Simulation summary

An O vacancy (2.0 Å into the amorphous HfO2 from the electrode's outer plane; nearest its centre are N at 0.1 Å, Ta at 1.9 Å and Hf at 2.1 Å) in a stack of metal-insulator-metal stack (amorphous HfO2, TaN(001) electrodes, O excess of 4.8 atoms/nm²) was studied in PBEsol on r²SCAN geometries (remark: atoms' shifts narrowly missed their lab check; one small model of the interface; the stack has a lower, rebuilt form; includes a wider rearrangement of the stack; atoms move off their sites), where its defect-induced Hf 4f core-level binding energy shift (initial-state approximation, single atom at 3.0 Å from the defect centre, higher-valued of 2 groups there) equals 0.17 eV, its defect-induced initial-state N 1s CLS of a single atom at 3.2 Å from the centre of the defect equals 0.16 eV, its defect-induced initial-state O 1s CLS of a single atom at 3.3 Å from the centre of the defect equals -0.05 eV, its defect-induced initial-state N 1s CLS of a single atom at 3.4 Å from the centre of the defect equals 0.12 eV and its defect-induced initial-state Ta 4f CLS of a single atom at 3.5 Å from the centre of the defect equals -0.05 eV.

Within r2SCAN, (100) cleavage through a layer of substitutional Ir on Mo sites in Mo (space group Im-3m, cubic) (2.52 Ir atoms/nm² (1 per 4 primitive surface cells), charge-neutral supercell, cleaved between atomic layers 1.58 Å apart) (remark: not checked against measurements; r2SCAN probably overstates the clean faces' magnetism) is found to have an ideal work of separation to form two relaxed surfaces of 6.18 J m-2.

Within r2SCAN, a Zn atom (bonded to 4 O; 2.14 Å from the defect) at an O vacancy holding one H (charge +1; as H on metal; the missing O was bonded to 1 Ga and 2 Zn; nearest metals Ga at 1.8 Å, Zn at 1.9 Å, Zn at 2.1 Å, Zn at 2.9 Å and Ga at 3.3 Å) in amorphous In-Ga-Zn oxide (In:Ga:Zn = 2:1:3) (remark: such values missed their lab check; a learned potential made the glass) is found to have a ⁶⁷Zn C_Q of 16.7 MHz and an electric field gradient asymmetry parameter of 0.15.

Within r2SCAN, the 12 O atoms (those within 4 Å of the defect) at interstitial H (charge -1; as H on metal; nearest metals In at 1.9 Å, In at 2.0 Å, Zn at 2.3 Å, Zn at 2.8 Å and In at 3.2 Å) in amorphous InGaZnO_x (In/Ga/Zn molar ratio 3/1/2) (remark: not checked against measurements; a learned potential made the glass; usually not the lowest form at this charge; without the cell's charged background, about 0.2 eV higher per unit of positive charge) is found to have a mean initial-state O 1s core-level shift (CLS) in binding energy vs. the same atoms without the defect of -0.22 eV.

N_O point defect close to the interface of amorphous HfO2 on amorphous In3GaZn2O8 (0.5 Å into the amorphous In3GaZn2O8 from interface 1, at a site bonded to 1 Ga + 1 Hf + 1 Zn, Fermi level at the VBM of amorphous In3GaZn2O8, against N2 molecules and O2 molecules) was studied in HSE06 (remark: one site in one model; includes a wider rearrangement of the stack; not converged with the cell's size; its depth differs with its charge; not checked against measurements), where its formation energy of the +4 charge state equals -0.98 eV.

Within HISS + one-dimensional multiphonon theory with HSE06 coupling, a N atom occupying an O lattice site in rutile GeO2 (space group P4_2/mnm, tetragonal) (spin magnetic moments of 1 and 0 μB in charge states +2 and +1, respectively, metastable in charge state +2) (remark: one charge is never the lowest (negative U); the carrier changes its orbital on the way; other routes probably dominate; such values missed their lab check badly, and real capture can be far faster) is found to have a direct multiphonon electron capture cross-section at room temperature, charge state +2 of 3.2e-18 cm².

A pair made of a Si atom occupying an Al lattice site and a N atom occupying an O lattice site in rhombohedral LaAlO3 (charge 0, atom: Al with 5 O at 1.91 to 1.94 Å and 1 N at 1.95 Å, 2.0 Å from the defect) was studied in PBEsol ΔSCF on r²SCAN geometries (remark: such values missed their lab check, which had only other elements), where its Al 2p core-level shift (CLS) referenced to the ideal bulk crystal equals -0.22 eV.

Within PBE0-D3(BJ)//ωB97X-D3(BJ) (ωB97X-V for some structures), the gas-phase ligand-exchange reaction MoBr4 + Al(CH3)3 → Mo(CH3)Br3 + Al(CH3)2Br (remark: not checked against measurements; one step's saddle wasn't found in DFT) is found to have an enthalpy of the transition state at 298 K relative to the separated reactants for step 2 of 2 on the triplet pathway of -77.0 kJ/mol.